Computed values

Bi<sub>4</sub>O<sub>4</sub>I<sub>3</sub>Cl [Amm2, no. 38]; r²SCAN+rVV10; atomic volume 23.5 Å3/atom